Computed values

| compound | symmetry | case | theory | remark | result |
|---|---|---|---|---|---|
| Al3NPAs | P3m1 | +2% uniaxial strain along [1-100], other dimensions held | PET-OMAD-S (machine-learned potential) | without LO-TO splitting | highest zone-center phonon frequency 670 cm⁻¹ |
| Cd2Mg2Te5Zn | R3m, no. 160 | - | HLE17 | - | computed band gap 1.75 eV |